DFT results

The (11-20) surface of sudburyite (PdSb) [P63/mmc] (8.1 Å film) was studied in PBEsol (remark: doubtful: it includes the strain energy of another functional's geometry), where its surface formation energy equals 0.92 J m⁻².
Within PBE, Co2CSe [No. 31] is found to have an a-axis length of 2.770 Å, a lattice parameter b of 6.456 Å, a lattice constant c of 5.364 Å, a density of 7.229 g/cm³, an average distance from each atom to its closest neighbor of 1.998 Å and a minimum atomic pair distance r_min of 1.843 Å.
Within r2SCAN, Lu2VAsO8 [I-4m2] is found to have an E_f of -2.92 eV/atom.
ordered Ge0.5Si0.5O2 [No. 5] was studied in PBEsol+D3, where its E_f equals -2.13 eV/atom.
Within PBE, KNaAl2Te4 [No. 97] is found to have an E_f of -0.74 eV/atom.
CoCu [P-6m2] was studied in PBE, where its atomic volume equals 11.5 Å3/atom.
the Pb2SnSe3(100) surface [No. 71] (thickness t = 8.5 Å) was studied in r²SCAN+rVV10 (remark: doubtful: it includes the strain energy of another functional's geometry), where its surface formation energy equals 0.41 J m⁻².
the half-Heusler TiPtGe(110) surface [No. 216] (thickness t = 10.5 Å) was studied in PBE (remark: doubtful: the gap is so narrow that the bands may be crossed or inverted), where its theoretical band gap equals 0.11 eV.
Within revPBE, an atomically thin sheet of VSnS3Se [No. 11] (N = 2 layers) is found to have a magnetization M of 0.15 μ_B/atom.
Within r2SCAN, ordered Zr0.5Hf0.5N [No. 123] is found to have an E_f of -1.91 eV/atom.
The (100) surface of VNbO4 [I-4m2] (5.8 Å film) was studied in PBE (remark: doubtful), where its DOS near EF (about ±0.2 eV) equals 0.236 states/eV per atom and its spin polarisation of the electronic states near the Fermi level equals 56.54 %.
Within PBEsol, BeTe [F-43m] is found to have an atomic volume of 22.0 Å3/atom.
Within PBEsol, the Ta2S5(010) surface [No. 59] (thickness t = 7.5 Å) is found to have a conduction band minimum below the vacuum level of 5.35 eV.
the rock-salt zirconium nitride(001) surface (thickness t = 20.5 Å) was studied in r2SCAN, where its work function Φ equals 2.05 eV. Measurements on ZrN (Fm-3m) find a work function of 3.9 eV.
Within PBE+D3(BJ), As on the Se site in GeSSe [No. 156] (sublattice concentration 1/9) is found to have an a-axis length of 3.474 Å, a lattice constant c of 5.930 Å, an average distance from the dopant site to its 3 nearest neighbors of 2.585 Å and a relative change in volume per atom of -0.338 %.
Sb on the Se site in Mg6S5Se [No. 156] (sublattice concentration 1/4) was studied in PBE (remark: doubtful: it includes the strain energy of another functional's geometry), where its substitutional energy equals 3.42 eV.
the chromium disulfide(110) surface [No. 122] (thickness t = 7.2 Å) was studied in PBE, where its magnetization M equals 0.67 μ_B/atom.
the delafossite copper indium oxide(10-10) surface (thickness t = 3.8 Å) was studied in PET-OMat-S+D3(BJ) (machine-learned potential), where its surface formation energy equals 1.41 J m⁻².
Within r2SCAN, Nb2TiVSe8 [C2/m] is found to have a theoretical band gap of 0.00 eV.
the calcium digermanide(11-20) surface [No. 186] (thickness t = 6.0 Å) was studied in PBE, where its theoretical band gap equals 0.00 eV.
Within rVV10, Li on the Cu site in θ-Al2Cu (sublattice concentration 1/8) (remark: doubtful: it includes the strain energy of another functional's geometry) is found to have a substitutional energy of 0.43 eV.
Sr2SnTiO6 [No. 225] was studied in PBE, where its density equals 5.598 g/cm³, its average distance from each atom to its closest neighbor equals 2.147 Å, its a-axis length equals 8.038 Å and its mean nearest-neighbour (NN) distance of strontium for a coordination number of 12 equals 2.842 Å.
Within PBEsol, a neutral Sb-on-As antisite in In4P2AsSb [Pm] (32-atom cell) is found to have a mean outward relaxation of the nearest neighbours around the defect of 0.127 Å and a displacement d_max of the most displaced host atom of 0.143 Å.
The (001) face of naquite (iron monosilicide) (thickness t = 4.4 Å) was studied in PBE (remark: doubtful: it includes the strain energy of another functional's geometry), where its surface formation energy equals 2.40 J m⁻².